Simulation summary

- clean, distorted cubic TaN(100) surface, S atom (bonded to Ta of the surface) of reacted SF4 (split into S (on Ta) and 4 × F (on Ta)), at a coverage of 0.65/nm²: PBEsol ΔSCF on r²SCAN+rVV10 geometries (remark: not checked against measurements; the thin slab distorts; the surface is metastable, as it has a lower form; the slab is probably too thin, so it may be 0.4 eV off; other products may be lower) XPS chemical shift of S 2p3/2 vs. S bonded to 4 F in SF4(g) (adsorbate-free surface work function added) -12.66 eV
- clean Si(111) 2×2, adatom/rest-atom reconstructed, S atom (in C2H5S; bonded to C, and to Si of the surface) of reacted EtSH (split into C2H5S (on Si) and H (on Si)), at a coverage of 0.65/nm²: PBEsol ΔSCF on r²SCAN+rVV10 geometries (remark: not checked against measurements; the real surface's full reconstruction is left out; other products may be lower) S 2p3/2 BE shift from S bonded to H and C in ethyl mercaptan vapor -2.40 eV
- bare (10-10) face of beta-Si3N4, S atom (bonded to 2 H, and to Si of the surface) of intact adsorbed H2S, at a coverage of 0.76/nm²: PBEsol ΔSCF on r²SCAN+rVV10 geometries (remark: not checked against measurements; less sure, as electrons probably drifted into a level that the hole pulls down) S 2p3/2 core-level shift with respect to S bound to 2 H atoms in gaseous H2S 1.67 eV
- bare monoclinic ZrO2(001), S atom (in C2H5S; bonded to C, and to 2 Zr of the surface) of reacted EtSH (split into C2H5S (on Zr) and H (on O)), coverage 0.93 per nm²: HSE06 ΔSCF on r²SCAN+rVV10 geometries (remark: not checked against measurements; the surface is metastable, as it has a lower form; other products may be lower) S 2p3/2 BE shift from S bonded to H and C in ethyl mercaptan vapor -2.03 eV
- α-quartz SiO2(0001) surface at a geminal hydroxyl coverage of 9.7 nm⁻², S atom (bonded to O and Si of the surface) of reacted atomic S (turned into HOS (with OH from the slab, on Si)), at a coverage of 0.70/nm²: PBEsol ΔSCF on r²SCAN+rVV10 geometries (remark: not checked against measurements; other products may be lower) S 2p3/2 core-level shift with respect to S bound to 2 H atoms in gaseous H2S -0.69 eV
- clean Cu(100) surface, S atom (bonded to 2 H, and to Cu of the surface) of intact adsorbed H2S, at a coverage of 0.99/nm²: RPBE ΔSCF on r²SCAN+rVV10 geometries (remark: not checked against measurements) XPS chemical shift of S 2p3/2 vs. S bonded to 2 H in H2S(g) (adsorbate-free surface work function added) -1.74 eV